DFT results

When a (110) film of LiAl (about 11 Å thick, with Ag for the outermost Li) is calculated with DFT-PBEsol, the work function Φ is 4.6 eV.
When Mo3SnTe8 (space group Pm) is calculated with PBE+D3(BJ), the lattice constant a is 6.316 Å, the cell length b is 3.515 Å, the c lattice constant is 13.70 Å, the calculated density is 7.796 g/cc, the ⟨d_NN⟩ is 2.773 Å and the ∠(a, c) of the conventional cell is 90.86 degrees.